Simulation summary

Calculations on Nb at the Sc position (Nb_Sc) in C-type Sc₂O₃ (lattice site of multiplicity 8 and Wyckoff letter a, bonded to 6 O, bond lengths averaging 2.12 Å) with DD-RSH-CAM yield a distance from the Nb atom to its nearest neighbour, O (charge -1) of 2.25 Å, a displacement of the Nb atom from the lattice site (charge -1) of 0.00 Å, a distance from the Nb atom to its nearest neighbour, O (charge -2) of 2.20 Å and a displacement of the Nb atom from the lattice site (charge -2) of 0.24 Å.

Calculations on Nb at the Pb position (Nb_Pb) in orthorhombic PbZrO₃ (4h site, CN = 8 (O), d_avg = 2.73 Å) with HSE06 yield a distance from the Nb atom to its nearest neighbour, O (charge +3) of 1.92 Å, a displacement of the Nb atom from the lattice site (charge +3) of 0.47 Å, a distance from the Nb atom to its nearest neighbour, O (charge +2) of 1.97 Å, a displacement of the Nb atom from the lattice site (charge +2) of 0.61 Å, a distance from the Nb atom to its nearest neighbour, O (charge +1) of 2.09 Å and a displacement of the Nb atom from the lattice site (charge +1) of 0.67 Å.

With HSE06, we obtain for Nb at the Ba position (Nb_Ba) in rhombohedral BaTiO₃ a distance from the Nb atom to its nearest neighbour, O (charge +3) of 1.91 Å, a displacement of the Nb atom from the lattice site (charge +3) of 1.04 Å, a distance from the Nb atom to its nearest neighbour, O (charge +2) of 1.96 Å, a displacement of the Nb atom from the lattice site (charge +2) of 0.99 Å, a distance from the Nb atom to its nearest neighbour, O (charge +1) of 1.96 Å and a displacement of the Nb atom from the lattice site (charge +1) of 1.10 Å.